Calculated properties

At the PET-MAD-S 1.6 (machine-learned potential) level, a neutral titanium-on-niobium antisite defect in C1 N1 Nb1 Ti1 (space group P1̄, No. 2) (32-atom cell, from the pure elements) shows an energy of formation of -1.22 eV.
At the DFT (PBEsol) level, neutral interstitial antimony in Ge1 Sb2 Se4 (space group R3̄m, No. 166) (28-atom cell, from the pure elements) shows an energy of formation of 1.80 eV.
At the DFT (PBEsol) level, a neutral silicon-on-carbon antisite defect (site 4 of 5) in C5 Hf2 Si3 (space group P3m1, No. 156) (30-atom cell, from the pure elements) shows an energy of formation of 1.70 eV.
According to DFT (PBE), a neutral gold-on-tin antisite defect in ζ′-Au₅Sn (24-atom cell, Au-rich) has an energy of formation of 0.13 eV.
According to DFT (PBE), a neutral antimony vacancy (site 1 of 2) in ordered AlP₀.₆Sb₀.₄ (space group R3m, No. 160) (40-atom cell, from the pure elements) (remark: doubtful) has an energy of formation of 2.65 eV.
According to revTPSS, a neutral silicon-on-nickel antisite defect in Co1 Ni1 Si4 (space group R3̄m, No. 166) (24-atom cell, from the pure elements) (remark: doubtful: it includes the strain energy of another functional's geometry) has an energy of formation of 3.02 eV.
According to DFT (PBE), neutral interstitial hydrogen in N1 Ti1 (32-atom cell, Ti-rich) has an energy of formation of 2.40 eV.
At the DFT (PBEsol) level, a neutral Ti-on-Zn antisite in L12 TiZn3 (space group Pm-3m) (32-atom cell, Ti-rich) shows an energy of formation of 0.05 eV.